Calculated properties

* Sn2GeSe6, sheet, biaxial in-plane strain ε = -0.5%: DFT (PBEsol) conduction band minimum below the vacuum level 5.42 eV